DFT results

HSE06 ΔSCF on r²SCAN+rVV10 geometries predicts that a surface Zr atom (bonded to 6 O, and to O of the adsorbate; 1.1 Å below the adsorbate-free surface's top heavy atom) beside the adsorbed product of the step O-Hf(C5H5)(NMe2)2* + H2O → O-Hf(C5H5)(NMe2)(OH)* + HNMe2 (earlier: HfCp(NMe2)3 binds at O-H and loses NMe2 as HNMe2) on ZrO2(001) (monoclinic, hydroxylated, bridging OH at 7.5 nm⁻²) (coverage 0.93 per nm²) (remark: its lab check passed, but had no case like this; its calibration, in a metal, may not carry over; the product may have lower forms; less sure, as electrons probably drifted into a level that the hole pulls down; less sure for a transition metal in a compound) has a Zr 3d5/2 core ionization energy (relative to the vacuum level of the surface with no adsorbate, calibrated using one experimental peak) of 186.48 eV.